Cd$_{2}$ZnSSe$_{2}$ [P3m1], $\mathrm{Al_{Zn}}$, 1/4 substitution by PET-OMAD-S (machine-learned potential) => substitutional energy 0.04 eV
Mo2Ge3 [C2/m] by BEEF-vdW => density of electronic states g(E) within roughly 0.2 eV on either side of the Fermi level 0.557 states/eV per atom
romarchite (SnO), $\mathrm{Pb_{Sn}}$, 1/16 substitution by r2SCAN+rVV10 => lattice parameter a 3.804 Å, lattice constant c 4.792 Å, doped-site bond distance d$_{avg}$, averaged over the 4 nearest neighbours 2.361 Å, lattice volume change on a per-atom basis 1.183 %
AgInBi [F$\bar{4}$3m], $\mathrm{V_{Bi}}$ (q = 0), 24-atom simulation cell by optB88-vdW => density of electronic states g(E) within roughly 0.4 eV on either side of the Fermi level 0.506 states/eV per atom